Simulation summary

Nb3N2 (R-3c); DFT (r2SCAN); intraband plasma frequency Ω_p 3.9 eV; Fermi-surface rms of the electron group velocity 0.37 ×10⁶ m/s; ω_log 28 meV; α²F(ω)/ω-weighted RMS phonon energy 37 meV; λ⟨(ħω)²⟩ 980 meV²; phonon energy at which the cumulative electron-phonon coupling λ(ω) reaches half its total 24 meV
Ba2BiInS5 (Cmc2_1), absolute temperature 600 K; r²SCAN+rVV10; 50% thermal conductivity accumulation frequency at 100 nm grain size 40 cm⁻¹; 90% thermal conductivity accumulation frequency at 100 nm grain size 107 cm⁻¹